Simulation summary

Crystal & System & Functional & Average C–Al bond length over 2 bonds to the defect C [angstrom] \\
\hline
α-aluminum(III) oxide & Hf on the Al site next to C on the O site (Hf_Al–C_O), defect charge 0, C1 point symmetry & PBEsol at r²SCAN's lattice & 1.915 \\